DFT results

Formula  Space group  Functional  Remark  Total-energy difference E − E(ordered Pmc21) [meV per atom]
MgCdTe2  Pmn21  MN15  doubtful: it includes the strain energy of another functional's geometry  -0.387
In₂AsSb  P1  mBEEF  doubtful: it includes the strain energy of another functional's geometry  6.906